Compound, Space group, Case, Functional, Result
Zn3CoN, P4/mmm, +2% uniaxial strain along [001], r2SCAN, lattice constant a 4.117 Å; lattice constant c 3.700 Å; density 7.126 g/cm³; mean distance to the nearest neighbour 2.117 Å; shortest distance from Co to its first shell of neighbours 1.850 Å; longest distance from Co to its first shell of neighbours 1.850 Å
HfZrSe3Te, P3m1, -1% biaxial strain in the (0001) plane, r²SCAN+rVV10, lattice constant a 3.783 Å; lattice constant c 12.76 Å; density 6.660 g/cm³; mean distance to the nearest neighbour 2.707 Å; shortest distance from Se to its first shell of neighbours 2.649 Å; longest distance from Se to its first shell of neighbours 2.692 Å